Within HSEsol, AgIn2AsS2 [I-4m2, No. 119] is found to have a net magnetic moment of 0.00 μB per atom. Within r²SCAN+D4, AlGeSe3 [P-31m] is found to have a net magnetic moment of 0.00 μB per atom. Cu2In2Se3S [C2, No. 5] was studied in r²SCANh, where its net magnetic moment equals 0.00 μB per atom. Within r2SCAN meta-GGA, MgScCrS4 [Imma, No. 74] is found to have a net magnetic moment of 0.00 μB per atom.